Q: What does rev-vdW-DF2 give for the reaction chd* → cyclo[CH2CHCHCHCHCH]* + H* on Mo(110) (chd: 1,3-cyclohexadiene) (remark: this method missed its lab check)?
A: The energy barrier for the surface reaction from the adsorbed initial state is 0.24 eV and the transition-state energy relative to the gas-phase reactant is -2.43 eV.

Task: estimate the optB88-vdW//rev-vdW-DF2 result for the reaction CH3C(O)2CHC(C)O* → CH3C(CH)(O)O* + CCO* on Ru(10-11) (remark: the same calculation in rev-vdW-DF2 missed its lab check).
Answer: energy barrier for the surface reaction from the adsorbed initial state 1.13 eV